Ni2Fe3CrP6O24 [R3, rhombohedral] | r²SCAN+U | electron density of states mass: 11 m_e | effective density of conduction states at 300 K: 8.9e+20 per cm³ | distance to the next conduction band of its spin: 0.00 eV | distance to the conduction bottom of the other spin: 2.01 eV | hole mass: 4.8 m_e | hole density of states mass: 3.5 m_e
FeNbF6 [P-1] | r²SCAN+U | electron density of states mass: 7.3 m_e | effective density of conduction states at 300 K: 5e+20 per cm³ | distance to the next conduction band of its spin: 0.06 eV | distance to the conduction bottom of the other spin: 0.56 eV | hole mass: 7.5 m_e | hole density of states mass: 4.5 m_e